[transition-state theory on rev-vdW-DF2//r2SCAN+rVV10 (no better than guessing on published processes)] clean tungsten (110) versus OH-terminated amorphous SiO2 (4.1 OH/nm²), initial uptake of trimethylaluminium after the inhibitor (dimethylamino)trimethylsilane (100 Pa; a full layer wherever it stays), precursor at 10 Pa (remark: this method missed its lab check on sticking probabilities; first steps on ideal surfaces, not a film's selectivity; one patch of a glass that a learned potential made; the limits are for a further step that takes 1 s or no time; the slab has a lower form; this approach missed its lab check on selectivity; uptake on SiO2 is rough; uptake on W(110) is rough): lower bound on log10 of the ratio of uptake rates, W(110) to SiO2, at 150 °C = 12.9, lower bound on log10 of the ratio of uptake rates, W(110) to SiO2, at 250 °C = 10.6, upper bound of log_10(r_W(110)/r_SiO2), r = uptake rate, at 150 °C = 16.7, upper bound of log_10(r_W(110)/r_SiO2), r = uptake rate, at 250 °C = 15.0
[RPBE//rev-vdW-DF2] surface reaction AlH(CH3)2I* + TiI3* → Ti(CH3)I3* + AlH(CH3)I* on the Al-terminated γ-TiAl(110) surface (remark: this method puts whole depositions too far uphill; an adsorbate has partly split): energy of reaction with all species adsorbed separately = -0.42 eV
[a collision-limit estimate on ωB97M(2)//PBE0-D3(BJ)] the gas-phase reaction Ni(CO)3(py) → Ni(CO)2(py) + CO, py: pyridine (remark: not checked against measurements): log10(k∞,max/s⁻¹) at 200 °C = 2.1, log10(k∞,max/s⁻¹) at 300 °C = 4.7, log10(k∞,max/s⁻¹) at 400 °C = 6.6
[binary-encounter-Bethe (BEB) theory on Hartree-Fock orbitals with an ωB97M-V threshold] gaseous IrH(CO)2, name: dicarbonylhydridoiridium (remark: not checked against measurements; Hartree-Fock's electronic state may differ from DFT's): maximum total ionisation cross section by electron impact = 11.8 Å², electron energy at the peak of the ionisation cross section = 83 eV
[PBEsol on r2SCAN geometries] TiN(001)/a-Al2O3/TiN(001) stack with 5.2 extra O atoms per nm², O vacancy (3.8 Å into the amorphous Al2O3 from the electrode's outer plane; nearest its centre are Al at 2.1 Å, O at 2.4 Å and O at 2.4 Å) in a stack (remark: atoms' shifts narrowly missed their lab check; one small model of the interface; the stack has a lower, rebuilt form): initial-state shift in the 2p binding energy of one aluminum atom caused by the defect centered 2.1 Å away = 0.37 eV, initial-state O 1s BE shift due to the defect for the atom with the lower of 2 distinct values 2.4 Å from its center = 0.10 eV, initial-state contribution to the defect-induced O 1s binding-energy shift ΔEB of an individual atom 2.4 Å from the defect center (algebraically higher of 2 distinct shifts at that distance) = 0.80 eV, initial-state shift in the 1s binding energy of one oxygen atom caused by the defect centered 2.6 Å away = 0.51 eV, initial-state O 1s BE shift due to the defect for the atom with the lower of 2 distinct values 2.7 Å from its center = 0.06 eV, initial-state contribution to the defect-induced O 1s binding-energy shift ΔEB of an individual atom 2.7 Å from the defect center (algebraically higher of 2 distinct shifts at that distance) = 0.41 eV
[HSE06 on r2SCAN+rVV10 geometries] non-polar orthorhombic (Pbcn) Hf0.5Zr0.5O2 with W on 12.5% of the cation sites and charge-compensating vacancies on 6.25% of the cation sites, stress-free, one quasi-random Zr14Hf12W4O64 cell (remark: not checked against measurements; the polar phase is strongly distorted): relative energy (polar Pca2_1 phase = 0) = -11.2 meV per formula unit
[r2SCAN+rVV10] glassy HfO2, reaction Hf-O + H2 → Hf-H + H-O of one molecule with one Hf-O bond, at one 1.91 Å bond picked for a low product, with the attacked Hf bonded to 6 O, and the leaving O to 2 Hf at an angle of 140° to the bond (remark: a learned potential made the glass; other bonds change too): zero-point correction ΔE_ZPE for the intact molecule adjacent to the bond before reaction (vs. isolated molecule and pristine glass) = 0.22 eV
[rev-vdW-DF2//r2SCAN+rVV10] O3 on an initially clean (110) surface of GaAs, coverage 0.74 per nm², reacted: split into O2 (on As and Ga) and O (on Ga), 1 O-O bond opened (remark: the same calculation in r2SCAN+rVV10 missed its lab check; other products may be lower): reactive adsorption energy E_ads vs. gas-phase adsorbate (more negative = stronger binding) = -4.62 eV
[binary-encounter-Bethe (BEB) theory on Hartree-Fock orbitals with an ωB97M-V threshold] gaseous RuCpH(CO), name: carbonyl(cyclopentadienyl)hydridoruthenium (remark: not checked against measurements; Hartree-Fock's electronic state may differ from DFT's): total electron-impact ionization cross section at 8 eV = 0.0696 Å², total electron-impact ionization cross section at 10 eV = 0.550 Å², total electron-impact ionization cross section at 12 eV = 1.46 Å², total electron-impact ionization cross section at 15 eV = 3.27 Å², total electron-impact ionization cross section at 20 eV = 6.86 Å², total electron-impact ionization cross section at 30 eV = 12.6 Å²
[PBEsol ΔSCF on r2SCAN+rVV10 geometries] bare, unpassivated (10-10) AlN, Si atom (in SiH3; bonded to 3 H, and to N of the surface) of reacted SiH4 (split into SiH3 (on N) and H (on Al)), coverage 1.08 per nm² (remark: not checked against measurements; other products may be lower): shift in Si 2p3/2 core ionisation energy relative to silicon attached to 4 H in SiH4 gas = -0.88 eV
[r²SCAN] amorphous ternary oxide containing gallium and zinc in a mole ratio of 5 to 1, O vacancy (charge +1; the missing O was bonded to 3 Ga; nearest metals Ga at 1.8 Å, Ga at 1.9 Å, Ga at 2.5 Å, Zn at 3.1 Å and Ga at 3.4 Å) (remark: not checked against measurements; a learned potential made the glass; this form is never the stable one in HSE06): rms width of the whole ESR spectrum from In, Ga and H hyperfine coupling = 80.2 mT, rms EPR linewidth ΔB_rms (whole pattern, In, Ga and H hyperfine structure, top-contributing nucleus left out) = 22.0 mT, spin participation ratio (as a fraction of a cell of about 170 atoms) = 0.036
[PBE0-D3(BJ)] gaseous BiMe3: permanent electric dipole moment = 0.17 D, highest occupied molecular orbital eigenvalue, ε_HOMO = -6.57 eV, calculated frontier orbital energy gap = 6.40 eV, zero point energy = 281.8 kJ/mol, S°_298 = 369 J/(mol K), harmonic wavenumber of the strongest infrared band = 480 cm⁻¹
[r²SCAN] bcc Mo bicrystal containing interstitial S at an asymmetric Σ75 boundary, (3 -4 0)∥(2 -11 10), misoriented by 52.2°, site ranked 3 of 93 from the most stable by a learned potential, 0.67 solute atoms per nm² (remark: not checked against measurements): energy change on moving the solute from its most stable site in bulk Mo to this site (negative if bound) = -2.93 eV
[r2SCAN+rVV10] a 2-atom Ir cluster on TiN(111), with a full layer of O in the places of the next N, lowest form found, unreacted with the surface (remark: this method missed its lab check; rests on an intact structure that is metastable against reacting with the surface; an idealized termination): energy gain per atom on clustering of isolated adatoms (positive if clustering is favorable) = 1.49 eV, adatom detachment energy (one atom, final state an isolated adatom) = 2.98 eV, formation energy per atom with respect to bulk metal = 4.46 eV, per-atom atomization energy of the supported cluster, to free atoms and the bare surface = 3.12 eV
[r²SCAN] Ru occupying Al sites at the coincidence-lattice interface of RuAl(110) against Ti-terminated TiN(111), one antisite atom per 1.64 nm², matched at 13:21 surface cells, rotated by 11.3°, TiN strained by 1.7% and -1.2% (remark: this method missed its lab check; an idealized interface, with no sites tried inside the TiN; the conductor would break within itself first): antisite-induced change in W_sep per atom, Rice–Wang thermodynamic model, antisite on the TiN fracture surface (negative if embrittling) = 1.84 eV, change in the work of separation per unit area, antisite atom on the TiN fracture surface = 0.18 J/m²
[LAK on r2SCAN geometries] amorphous 1:3:2 indium-gallium-zinc oxide, O atom (bonded to 1 Ga and 3 Zn; 3.24 Å from the defect) at an O vacancy (charge +2; the missing O was bonded to 1 Ga and 2 Zn; nearest metals Zn at 2.4 Å, Zn at 2.6 Å, Ga at 2.8 Å, Ga at 3.4 Å and Ga at 3.4 Å) (remark: such values missed their lab check; a learned potential made the glass): C_Q (e²qQ/h) of ¹⁷O = 1.87 MHz
[HSE06 ΔSCF on r2SCAN+rVV10 geometries] β-Si3N4(0001) with 6.0 NH2 and 6.0 NH per nm², Cl atom (in Cl2H2HfN; bonded to Hf; accepting an H bond from N; one of 2 alike) of the adsorbed product of the step N-HfCl3* + NH3 → N-HfCl2(NH2)* + HCl (earlier: HfCl4 binds at N-H and loses Cl as HCl), coverage 0.67 per nm² (remark: not checked against measurements; the product may have lower forms): Cl 2p3/2 core-electron binding energy shift (ΔCEBE) relative to Cl bound to Hf in an isolated HfCl4 molecule = -4.61 eV
[harmonic transition-state theory on r2SCAN+rVV10//rev-vdW-DF2] NH3* → NH2* + H* on acac-precovered Ir(111) (3.1 acac/nm²), 1.61 nm² cell, acac: acetylacetonate (remark: the same calculation in rev-vdW-DF2 missed its lab check on clean surfaces' barriers; the layer rearranges into a lower form than its reference; the layer has a lower arrangement that the search missed; the search may have missed a lower arrangement of the layer): log₁₀(k_−1/s⁻¹), reverse step, per site with θ = 1 for each reacting adsorbate, T = 300 °C = 8.5
[PBE0-D3(BJ)] the gas-phase reaction YCp3(NMe3) → YCp3 + NMe3 (remark: not checked against measurements): bond dissociation enthalpy, ΔH_298 = 52.3 kJ/mol, entropy change of the reaction at 298 K and 1 bar = 174 J/(mol K)
[r2SCAN molecular dynamics] W(110) without adsorbates, one impact of a neutral 15 eV Ar atom, incident along the normal, aimed at a point 0.1 Å from the middle of the widest gap between the top atoms, on a line that passes 1.57 Å from W at the top and 1.73 Å from W at the top, slab at 0 K (remark: not checked against measurements; one trajectory, not a mean): number of unhealed bond breaks in the slab = 0.00
[HSE06-D3(BJ)//r2SCAN+rVV10] otherwise hydrogen-covered Ge0.875Sn0.125(001)-(2×1) surface, epitaxially strained to the Ge lattice parameter (−1.9%), reaction Cl* + H* → HCl(g) (recombinative desorption) at neighbouring atoms of two dimers in one row (Ge-Cl and Ge-H), 2.56 nm² cell (remark: r2SCAN+rVV10 missed its lab check on barriers; one random arrangement of the alloy; the saddle may be that of another motion): reaction barrier = 2.00 eV, reverse activation barrier measured from the adsorbed final state = 0.03 eV, overall activation energy, largest rise from any state to a later one, with desorption included = 2.16 eV
[transition-state theory on rev-vdW-DF2//r2SCAN+rVV10] H/Si(001)-(2×1) with one Sb atom at the nearest like surface site not directly bonded to the active site, reaction H* + H* → H2(g) (recombinative desorption) at the two atoms of one dimer (Si-H and Si-H), no H on Sb, 2.36 nm² cell (remark: r2SCAN+rVV10 missed its lab check on barriers): log k (base 10, s⁻¹), 400 °C = -4.9, log k (base 10, s⁻¹), 600 °C = -0.7, log k (base 10, s⁻¹), 800 °C = 2.0, log k (base 10, s⁻¹), 1000 °C = 3.8
[ωB97X-D3(BJ)] gaseous Zr(OEt)⁻, triplet, anion of: ethoxozirconium: zero-point energy correction = 1.878 eV
[r2SCAN+rVV10] rutile TiO2 with 2 Sc for Ti and 1 O vacancy in 16 formula units, lowest arrangement found, stress-free, space group P1, the ideal rutile cell's axes a ≤ b (remark: not checked against measurements; the rutile cell can't hold a distortion that may lower it): a-axis lattice constant = 4.607 Å, b-axis length = 4.615 Å, length of lattice vector c = 2.999 Å, V per formula unit = 31.86 Å^3, largest deviation of α, β or γ from 90° = 1.8 °